Q: What does r2SCAN with HSE06 band edges give for Ti on Ta's site in β-TaON (P21/c)?
A: The transition level above valence band (+3/+2) is 0.69 eV and the transition level below conduction band (+3/+2) is 2.43 eV.

Q: What does r2SCAN with HSE06 band edges give for the C_Sb defect in cubic yttrium gold antimonide (Y₃Au₃Sb₄) (I4̄3d, #220) (remark: further charges may be stable)?
A: The transition level above valence band (+1/-1) is 0.72 eV and the transition level below conduction band (+1/-1) is 0.25 eV.

Task: estimate the DD-RSH-CAM result for the O_N defect in rhombohedral SrC₂O₂N₂ (strontium cyanate) (R3c, #161) (18b position, fractional coordinates 0.04, 0.13, 0.38).
Answer: transition level above valence band (+1/-1) 5.16 eV and transition level below conduction band (+1/-1) 2.12 eV

Task: estimate the HSE06 hybrid DFT result for the Mg_Al-Mg_Al associate in theta-alumina.
Answer: transition level above valence band (+1/0) 0.50 eV, transition level below conduction band (+1/0) 6.07 eV, transition level above valence band (0/-1) 0.71 eV, transition level below conduction band (0/-1) 5.86 eV, transition level above valence band (-1/-2) 1.01 eV and transition level below conduction band (-1/-2) 5.56 eV

Q: What does HSE06 hybrid DFT give for interstitial H in MgCd3Te4 (I-42m)?
A: The transition level above valence band (+1/-1) is 1.28 eV and the transition level below conduction band (+1/-1) is 0.73 eV.

Task: estimate the PBE0 result for the Be_Al-S_N associate in AlN (aluminum nitride) (remark: at or just beyond a band edge in HSE06).
Answer: transition level above valence band (0/-1) 6.15 eV and transition level below conduction band (0/-1) 0.18 eV

Q: What does r2SCAN with HSE06 band edges give for O vacancy in Ba2SrTeO6 (R-3) (remark: further charges may be stable)?
A: The transition level above valence band (+2/0) is 2.54 eV and the transition level below conduction band (+2/0) is 2.74 eV.

Task: estimate the HSE06 hybrid DFT result for the Zr_Sc defect in rhombohedral ScI₃ (scandium iodide) (R3̄, #148).
Answer: transition level above valence band (+1/0) 1.88 eV, transition level below conduction band (+1/0) 1.16 eV, transition level above valence band (0/-1) 2.81 eV and transition level below conduction band (0/-1) 0.23 eV

Q: What does HSE06 hybrid DFT give for the Auᵢ defect in cubic Y₃Au₃Bi₄ intermetallic (I4̄3d, #220)?
A: The transition level above valence band (+1/0) is 0.74 eV and the transition level below conduction band (+1/0) is 0.00 eV.

Q: What does r2SCAN+rVV10 with HSE06 band edges give for Cl on S's site in BaS3 (P-421m) (site 4e at 0.18 0.68 0.48)?
A: The transition level above valence band (0/-1) is 1.18 eV and the transition level below conduction band (0/-1) is 1.29 eV.

Q: What does HSE06 hybrid DFT give for the Hᵢ defect in monoclinic ReI₃ (rhenium triiodide) (P2₁/m, #11)?
A: The transition level above valence band (+1/0) is 0.46 eV, the transition level below conduction band (+1/0) is 0.87 eV, the transition level above valence band (0/-1) is 1.10 eV and the transition level below conduction band (0/-1) is 0.23 eV.

Task: estimate the DD-RSH-CAM result for Sr vacancy in Sr2ScGaS5 (Cmc21) (site 4a at 0 0.12 0).
Answer: transition level above valence band (+2/0) 1.08 eV, transition level below conduction band (+2/0) 2.48 eV, transition level above valence band (0/-2) 1.42 eV and transition level below conduction band (0/-2) 2.14 eV